Computed values

Calculations on the recoil ejection of W from the surface of H/W(110) at a coverage of 3.5 atoms/nm² (θ = 0° kick along the outward normal to W, anchored by 10 W-W and 1 W-H bonds, 1.06 Å below the highest atom, 0.85 nm² cell, 0 K) with RPBE on r²SCAN geometries (remark: the same calculation in r2SCAN missed its lab check on differences between elements' cohesive energies; the free atom's calculated spin isn't the real one's) yield an energy cost of removing a neutral tungsten atom with all atomic positions fixed of 9.42 eV. With r2SCAN meta-GGA, we obtain for the recoil ejection of Br from the surface of initially bare Si(100), with buckled dimers (p(2×2)), then modified (added Br: 5.1 per nm²) (kick along the outward normal to the Br atom, which has 1 Br-Si bond to the surface and is outermost, 1.18 nm² cell at 0 K) (remark: this method missed its lab check on differences between elements' cohesive energies) an energy cost of removing a neutral bromine atom with all atomic positions fixed of 3.56 eV. Calculations on the recoil ejection of HfF from the surface of initially bare monoclinic HfO2(-111), then modified (O replaced by 2 F: 0.8 per nm²) (kick along the outward normal to the group HfF as a whole with ligands that it shared with its neighbours, which has 6 Hf-O and 2 F-Hf bonds to the surface and whose Hf lies 1.59 Å below the highest atom, 1.31 nm² cell at 0 K) with HSE06 on r²SCAN geometries (remark: not checked against measurements) yield a ΔE for removal of neutral HfF to infinity (all atoms frozen) of 20.19 eV. Calculations on the recoil ejection of Ga from the surface of OH-bearing amorphous InGaZnO₄, rearranged (Ga knocked outward at 0° to the surface normal, starting 1.74 Å below the highest atom, 4 Ga-O bonds to the substrate, 1.16 nm² supercell at 0 K) with HSE06 on r²SCAN geometries (remark: not checked against measurements; a learned potential made the glass) yield an energy cost of removing a neutral gallium atom with all atomic positions fixed of 11.47 eV.